Simulation summary

Crystal	System	Theory	Remark	E_rem, lowest value among the sites found, any ligands sourced from the surface [eV]
initially bare Cu(111), after adsorbing 4.6 O per nm²	removal of one surface atom as CuO(g), 0.66 nm² cell	RPBE//r2SCAN+rVV10	not checked against measurements; an upper bound	4.09
initially bare GaAs(110), after adsorbing 5.9 Cl per nm²	removal of one surface atom as AsCl3(g), 1.35 nm² cell	HSE06//r2SCAN+rVV10	not checked against measurements; a rebuilt layer, which a real surface needn't reach; an upper bound	4.63
4H-SiC(0001), with one H on each top Si atom, after replacing 9.2 H per nm² by F	removal of one surface atom as SiF(g), 0.98 nm² cell	rev-vdW-DF2//r2SCAN+rVV10	not checked against measurements; a rebuilt layer, which a real surface needn't reach; an upper bound; on the hexagonally stacked one of this polytype's two terraces	9.26
initially bare amorphous InGaZnO4, after replacing 6.0 O per nm² by 2 F each	removal of one surface atom as GaF3(g), 1.16 nm² cell	HSE06//r2SCAN+rVV10	not checked against measurements; an upper bound; one patch of a glass that a learned potential made	3.56
initially bare wurtzite ZnO(10-10) slab with 3.0 adsorbed HBr per nm²	removal of one surface atom as ZnBr2(g), 1.34 nm² surface cell	HSE06//r2SCAN+rVV10	not checked against measurements; an upper bound	3.21
Si(110), with one H on each top Si atom, after adsorbing 6.4 H per nm²	removal of one surface atom as SiH2(g), 1.25 nm² cell	rev-vdW-DF2//r2SCAN+rVV10	not checked against measurements; a rebuilt layer, which a real surface needn't reach; an upper bound	2.57
Cl-substituted a-HfO₂, 6.7 of the initial 6.7 OH per nm² exchanged for Cl	removal of one surface atom as HfCl4(g), 1.20 nm² surface cell	rev-vdW-DF2//r2SCAN+rVV10	not checked against measurements; a rebuilt layer, which a real surface needn't reach; an upper bound; one patch of a glass that a learned potential made	4.05
initially bare TiN(100), after adsorbing 8.4 Cl per nm²	removal of one surface atom as TiCl(g), 0.71 nm² cell	RPBE//r2SCAN+rVV10	not checked against measurements; an upper bound	5.62
fluorinated α-Al₂O₃(0001) (15.3 bridging F nm⁻²) after exchange of 2.9 O nm⁻² for 2 F apiece	removal of one surface atom as AlF3(g), 1.37 nm² surface cell	HSE06//r2SCAN+rVV10	not checked against measurements; a rebuilt layer, which a real surface needn't reach; an upper bound	2.32
HF-adsorbed α-quartz SiO₂(0001) (1.4 molecules/nm², initially bare with Si–O–Si termination)	removal of one surface atom as H2O(g), 1.44 nm² surface cell	rev-vdW-DF2//r2SCAN+rVV10	not checked against measurements; a rebuilt layer, which a real surface needn't reach; an upper bound	4.98
initially bare bixbyite In2O3(111), after adsorbing 6.8 HF per nm²	removal of one surface atom as H2O(g), 1.78 nm² cell	HSE06//r2SCAN+rVV10	not checked against measurements; a rebuilt layer, which a real surface needn't reach; an upper bound	0.77
clean (110) surface of InP following HCl adsorption to a coverage of 2.0 molecules/nm²	removal of one surface atom as InCl(g), 1.47 nm² surface cell	rev-vdW-DF2//r2SCAN+rVV10	not checked against measurements; an upper bound	2.33
AlN(10-10), with one OH on each top Al and one H on each top N, after adsorbing 6.5 HCl per nm²	removal of one surface atom as AlCl3(g), 0.93 nm² cell	rev-vdW-DF2//r2SCAN+rVV10	not checked against measurements; a rebuilt layer, which a real surface needn't reach; an upper bound; the starting surface has a lower form	5.02
Ag(100) + 18.1 Cl/nm² (adsorbed on the bare surface)	removal of one surface atom as AgCl(g), 1.33 nm² surface cell	r2SCAN+rVV10	not checked against measurements; a rebuilt layer, which a real surface needn't reach; an upper bound	3.16
initially bare Rh(111), after adsorbing 4.0 H per nm²	removal of one surface atom as Rh(g), 0.75 nm² cell	RPBE//r2SCAN+rVV10	not checked against measurements; an upper bound; its electronic state is in doubt; r2SCAN+rVV10's magnetism here may be an artefact	6.04
initially bare Si0.5Ge0.5(100), with buckled dimers (p(2×2)), after adsorbing 16.3 F per nm²	removal of one surface atom as SiF4(g), 1.23 nm² cell	r2SCAN+rVV10	not checked against measurements; a rebuilt layer, which a real surface needn't reach; an upper bound; one random arrangement of the alloy	1.08
rearranged NH₂/NH-terminated amorphous Si₃N₄ after adsorption of 5.2 HCl/nm²	removal of one surface atom as NH3(g), 1.16 nm² surface cell	HSE06//r2SCAN+rVV10	not checked against measurements; a rebuilt layer, which a real surface needn't reach; an upper bound; one patch of a glass that a learned potential made	1.20
Pt(110) + 18.4 Cl/nm² (adsorbed on the bare surface)	removal of one surface atom as PtCl2(g), 0.87 nm² surface cell	RPBE//r2SCAN+rVV10	not checked against measurements; a rebuilt layer, which a real surface needn't reach; an upper bound	2.09
Ru(10-10) + 6.5 O/nm² (adsorbed on the bare surface)	removal of one surface atom as RuO3(g), 0.92 nm² surface cell	RPBE//r2SCAN+rVV10	not checked against measurements; an upper bound; r2SCAN+rVV10's magnetism here may be an artefact	5.89
Ir(111) + 15.7 N/nm² (adsorbed on the bare surface)	removal of one surface atom as Ir(g), 0.76 nm² surface cell	r2SCAN+rVV10	not checked against measurements; a rebuilt layer, which a real surface needn't reach; an upper bound	8.93
reconstructed, F-bearing fluorinated monoclinic ZrO₂(-111) after substitution of F for O (4.5 O sites per nm², 2 F per site)	removal of one surface atom as ZrF4(g), 1.33 nm² surface cell	HSE06//r2SCAN+rVV10	not checked against measurements; a rebuilt layer, which a real surface needn't reach; an upper bound	1.35
fluorinated rutile SnO2(110), with 4.7 terminal F and 4.7 bridging F per nm², after replacing 1.6 O per nm² by 2 F each	removal of one surface atom as SnF4(g), 1.29 nm² cell	HSE06//r2SCAN+rVV10	not checked against measurements; a rebuilt layer, which a real surface needn't reach; an upper bound; sensitive to the slab's thickness	2.20
clean (100) surface of MgO following HF adsorption to a coverage of 17.0 molecules/nm²	removal of one surface atom as H2O(g), 1.41 nm² surface cell	rev-vdW-DF2//r2SCAN+rVV10	not checked against measurements; a rebuilt layer, which a real surface needn't reach; an upper bound	0.80